Simulation summary

With EV93, we obtain for an ultrathin sheet of MoS$_{3}$SeW (Cm, #8) (2-layer) (remark: doubtful) an electron affinity of 4.29 eV.